DFT results

bixbyite indium oxide [Ia-3, No. 206], N substitutional on O complexed with a N substitutional on O, lowest-energy configuration for each charge state; HSE06 (remark: not checked against measurements); relaxation volume of the defect with charge +2, electron chemical potential at the VBM 7.6 Å3; relaxation volume of the defect with charge +2, electron chemical potential at the CBM 19.4 Å3
glassy phosphosilicate network of composition Si32P4O74 with 0.125 P atoms per Si, reaction Si-O + HBr → Si-Br + H-O of one molecule with one Si-O bond, attack on Si bonded to 4 O, cleaving one typical 1.61 Å bond to O that bridges 2 Si at 162°; PBE0-D3(BJ) on r2SCAN+rVV10 geometries (remark: the glass is a bond-switching model; the attacked bond doesn't fully break); calculated E_g(Γ) at the transition state 6.24 eV; calculated supercell band gap at Γ in the product state 6.46 eV
reduced-density amorphous InGaZnO4 (ρ = 4.75 g cm⁻³), In atom (bonded to 5 O; 3.81 Å from the defect) at an O vacancy holding one H (charge -1; as H on metal; the missing O was bonded to 3 In; nearest metals In at 1.6 Å, In at 1.9 Å, In at 2.1 Å, Zn at 3.0 Å and Zn at 3.3 Å); r2SCAN (remark: not checked against measurements; a learned potential made the glass; it may ionize in a larger cell; metals trap two of the electrons, and in HSE06 such forms are almost never as stable as charge +1; without the cell's charged background, about 0.2 eV higher per unit of positive charge; with the core hole its sign may differ); In 1s binding energy shift without final-state effects, relative to the In average in the defect-free film -0.12 eV; In 1s binding energy shift in the initial-state approximation, relative to the same atom without the defect -0.04 eV
gaseous ZnEt(iPr), name: ethyl(isopropyl)zinc; B2GP-PLYP-D3(BJ)//ωB97X-D3(BJ) (remark: not checked against measurements); adiabatic ionization energy 7.79 eV
reaction CF3COOH(g) → CF2C(O)OH(g) + F(g), parent molecule: trifluoroacetic acid; PBE0-D3(BJ)//ωB97X-D3(BJ) (remark: not checked against measurements); dissociation energy at 0 K 4.81 eV
zincite (zinc oxide), interstitial H complexed with a Zn vacancy defect, charge +1, spin 1, about Cs symmetry, nucleus: Zn with 4 O at 1.94 to 2.01 Å, 2.01 Å from the atom with the most spin, mean of 2 alike, the higher in isotropic coupling's size of 2 such; HSE06 (remark: the isotropic part lacks core polarization); ⁶⁷Zn A-tensor principal value closest to zero -8.21 MHz; intermediate-magnitude principal value of the ⁶⁷Zn hyperfine tensor -8.99 MHz; ⁶⁷Zn HFC tensor eigenvalue of greatest magnitude -11.4 MHz
single Ni atom on suspended single-layer InSe with one V_Se in the top face; HSE06+rVV10 on r2SCAN+rVV10 geometries (remark: not checked against measurements); through-sheet diffusion barrier from the deepest site 2.23 eV
bare Ru(0001), reaction SiH4 → SiH3* + H* (dissociative adsorption), 1.01 nm² cell; rev-vdW-DF2//r2SCAN+rVV10 (remark: not checked against measurements; other bonds change too); reaction energy relative to the separated reactants -2.94 eV
silicon-I, interstitial Fe complexed with substitutional Sn, charge +1, spin 3/2, about C2v symmetry, nucleus: Si with 4 Si at 2.35 to 2.36 Å, 4.55 Å from the atom with the most spin, mean of 2 alike; PBEsol on HSE06 geometries (remark: the isotropic part lacks core polarization); ²⁹Si a_iso -3.04 MHz; anisotropic part b of the silicon-29 hyperfine interaction (where A∥ = a + 2b) -0.39 MHz
the gas-phase reaction Mn(EtCp)2 → Mn(EtCp) + EtCp; r2SCAN-D4//PBE0-D3(BJ) (remark: not checked against measurements; the functionals disagree widely; a ground state's spin is unsure); bond dissociation enthalpy at 298 K 290.9 kJ mol⁻¹
a-In-Zn-O (cation ratio In:Zn = 1:3), O atom (bonded to 1 In and 2 Zn at 1.89 to 2.10 Å), pristine, quenched model 2; r2SCAN with semicore states (remark: such values missed their lab check; a learned potential made the glass); ¹⁷O NMR quadrupolar coupling parameter C_Q 4.86 MHz
the gas-phase reaction Ga(iPr-amd)3 + H2O → Ga(OH)(iPr-amd)2 + HiPr-amd, iPr-amd: N,N'-diisopropylacetamidinato; transition-state theory on ωB97M-V//PBE0-D3(BJ) (remark: not checked against measurements; the barrier from the reactants' complex may be much higher); log10 of the rate per molecule in s⁻¹ at a co-reactant partial pressure of 100 Pa and 200 °C -1.9; log10 of the rate per molecule in s⁻¹ at a co-reactant partial pressure of 100 Pa and 300 °C -1.3; log10 of the rate per molecule in s⁻¹ at a co-reactant partial pressure of 100 Pa and 400 °C -0.8
a-InGaZnO (In:Ga:Zn = 2:3:1), O atom (bonded to 2 In and 1 Ga; 3.48 Å from the defect) at an O vacancy holding one H (charge -1; as H on metal; the missing O was bonded to 1 In and 2 Ga; nearest metals Ga at 1.6 Å, Ga at 2.2 Å, In at 2.5 Å, Ga at 2.7 Å and Ga at 3.5 Å); LAK on r2SCAN geometries (remark: such values missed their lab check; a learned potential made the glass; it may ionize in a larger cell; metals trap two of the electrons, and in HSE06 such forms are almost never as stable as charge +1); ¹⁷O NMR quadrupolar coupling parameter C_Q 5.21 MHz
amorphous Si3N4 with 4.3 NH2 and 4.3 NH per nm², etch step (*N)3Si(NH2) + HF(g) + H2O(g) → (*N)2SiF(NH2) + *NH + H2O(g) (HF breaking the Si-N back bond, with H2O as the proton's relay), at the Si that starts bonded to N at 1.72, N at 1.75, N at 1.77 and N at 1.77 Å, whose 1.77 Å bond breaks, 1.16 nm² cell; HSE06-D3(BJ)//r2SCAN+rVV10 (remark: not checked against measurements; one patch of a glass that a learned potential made; one site of one small amorphous model; the surface is metastable, as it has a lower form); pre-reaction coadsorption energy of the two molecules (negative values indicate binding) -1.31 eV
α-cristobalite SiO2(101) with 2.4 OSiMe3 and 2.4 OH per nm², O atom (in O4Ru; bonded to Ru, and to C of the surface) of reacted RuO4 (turned into CH3O4Ru (with CH3 from the slab, on Si)), coverage 0.61 per nm²; r2SCAN on r2SCAN+rVV10 geometries (remark: one of several forms of this termination; other products may be lower); ground-state Bader charge of O -0.86 e
polar orthorhombic (Pca21) Hf0.5Zr0.5O2 with Al on 6.25% of the cation sites and W on 3.12% of the cation sites, stress-free, one quasi-random Zr15Hf14Al2WO64 cell, single domain, axis 1 the long one and 3 along the polarization as counted from fluorite; PBEsol (remark: not checked against measurements); elastic constant C11 315 GPa; elastic constant C22 370 GPa; elastic constant C33 368 GPa; elastic constant C23 123 GPa; elastic constant C13 93 GPa; elastic constant C12 120 GPa
disordered RuO2 adlayer on Ru(0001) with surface OH coverage of 3.8 per nm² (model of native RuOx on Ru), reaction Hf(NMe2)4 → C8H23HfN4* + H* (by C-H scission; Hf(NMe2)4 = tetrakis(dimethylamido)hafnium) at a full inhibitor layer of acetic acid (bound by AcOH + OH* → C2H3O2* + H2O; 3.8 per nm²), 1.57 nm² supercell; r2SCAN+rVV10 (remark: one patch of a glass that a learned potential made); d(H–O) of the reacting pair at the TS 1.18 Å; d(C–H) of the reacting pair at the TS 1.44 Å; d(C–Ru) of the reacting pair at the TS 3.05 Å
splitting of CH3CH(CH3)NC(CH3)(O)NCH(CH3)CH3* into co-products CH3CH(CH3)NC(CH3)O* and CH3CH(CH3)N* on the (111) face of copper; rev-vdW-DF2 (remark: this method missed its lab check); transition-state energy relative to the adsorbed reactant 0.22 eV
single N adatom on a freestanding 1T-HfS2 monolayer; dielectric-dependent range-separated hybrid r2SCAN (remark: a further charge may be stable); most stable charge state for E_F at midgap 0.00 e; upper limit of the stable charge-state range 1 e; lower end of the range of stable charges -1 e
reaction of Ni(CH2CHCH2)2 with N2H4 to form Ni(CH2CHCH2)(NH2NH) and CH3CHCH2 in the gas phase; ωB97X-D3(BJ); entropy of activation at 298 K and 1 bar (singlet pathway, from separated reactants) -153.8 J/(mol K); ΔE_ZPE (singlet TS minus separated reactants) -8.4 kJ mol⁻¹
LiSn [P2/m], r2SCAN structure, axes b < a < c; PBEsol + Boltzmann transport with a constant mean free path (remark: not checked against measurements); transverse orbital magnetoresistance Δρ/ρ at Bλ = 100 T nm (averaged over three axes) 3.3 %; transverse orbital magnetoresistance Δρ/ρ at Bλ = 1000 T nm (averaged over three axes) 59 %; longitudinal orbital magnetoresistance Δρ/ρ at Bℓ = 100 T nm, averaged over three axes 1.6 %; longitudinal orbital magnetoresistance Δρ/ρ at Bℓ = 1000 T nm, averaged over three axes 31 %
CF4 adsorbed on Mo(110); rev-vdW-DF2; max. F-C bond length (adsorbate) 1.34 Å
hexagonal gallium nitride, Ru substitutional on Ga, spin magnetic moments of 0 and 1 μB in charge states +1 and 0, respectively; HSE06 (remark: such barriers missed their lab check, and real ones can be far lower); Marcus electron-capture barrier, q = +1 0.01 eV; height of the crossing point above the initial-state minimum in the configuration coordinate diagram, hole capture at q = 0 1.33 eV; non-radiative hole-capture barrier by Marcus theory, starting from charge state 0 1.20 eV
Pt(111) with a terrace Br coverage of 0.9 nm⁻², etch step *Pt + *Br → PtBr(g) (the Pt is an adatom, and takes Br from the terrace), 1.07 nm² surface cell; rev-vdW-DF2//r2SCAN+rVV10 (remark: not checked against measurements; another form of the site takes a further ligand with no barrier; its electronic state is in doubt; the open-shell product is less sure); energy change of reaction through to fully separated products 3.87 eV
Al(CH3)I adspecies on the Al termination of Al3Ti(110); rev-vdW-DF2; shortest adsorbate-to-substrate Al–Ti bond distance 2.68 Å; shortest bond between an Al atom of the adsorbate and an Al atom of the surface 2.84 Å; shortest adsorbate-to-substrate I–Al bond distance 2.78 Å; intra-adsorbate Al–C bond length 1.98 Å; intra-adsorbate C–H bond length 1.10 Å; intra-adsorbate Al–I bond length 2.85 Å
α-alumina, Ta substitutional on Al, lowest-energy configuration for each charge state; HSE06 (remark: not checked against measurements); relaxation volume of the defect with charge +1, electron chemical potential at the VBM 9.6 Å3; relaxation volume of the defect with charge +1, electron chemical potential at the CBM 17.8 Å3
single-layer NbOCl2 with the NbOI2-type structure, at -2% strain along the halogen-bridged axis with the other axis held, in a form with no polar shift, on the polar form's lattice; r2SCAN (remark: not checked against measurements); total energy with respect to the polar structure 59.16 meV per 8-atom cell
e + Y(SiH3)Cl2 → Cl + Y(SiH3)Cl+ + 2e (dissociative ionization, gas phase); PBE0-D3(BJ)//ωB97X-D3(BJ) (remark: not checked against measurements); thermochemical reaction threshold ΔE(0 K) 11.62 eV
Si(001) surface covered with SiO2, Si dangling bond (backed by three Si, a model of the Pb1 centre) near the interface, 0.6 Å into the Si from interface 2, total charge 0, reaction: Si-H + H2O → Si-OH + H2; HISS (remark: one path at one site in one model; the products have a lower arrangement; not checked against measurements); E_final − [E(isolated neutral passivated site) + E(H2O, gas)] 0.07 eV
CaPt2 [P6_3/mmc, No. 194], r2SCAN-optimized geometry; r2SCAN; Sharvin conductance per unit area through the (0001) plane 0.320 ×10¹⁵ S/m²; Sharvin conductance per unit area through the (10-10) plane 0.354 ×10¹⁵ S/m²; Sharvin conductance per unit area through the (11-20) plane 0.368 ×10¹⁵ S/m²; Sharvin conductance per unit area through the (10-11) plane 0.359 ×10¹⁵ S/m²
splitting of surface-bound PF2 into surface-bound PF and one fluorine adatom on the nickel/silicon-terminated (010) face of NiSi (b the shortest axis, c the longest); r2SCAN+rVV10//rev-vdW-DF2 (remark: not checked against measurements); Δ_rE for separately adsorbed species -1.51 eV
bare monoclinic HfO2(-111) substrate, ordered monolayer of the sulfonic acid C18H38O3S (R-SO3H → RSO3* + H*, R = octadecyl, H* on a surface anion), molecules packed at 4.58 per nm², 2 to a cell; rev-vdW-DF2 (remark: not checked against measurements); monolayer formation energy per molecule from the uncoated substrate and the vapor (negative values favorable) -3.71 eV; area-normalized reaction energy with respect to the uncoated substrate and the vapor (negative values favorable) -17.0 eV/nm²